Simulation summary

When tetragonal CaRu2Ge2(0 0 1) [I4/mmm] is calculated with r2SCAN, the surface energy is 1.10 J/m2.

We ran r2SCAN+rVV10 on tetragonal Bi2O3(1 0 0) [P-42_1c] and found that its surface energy is 0.60 J/m2.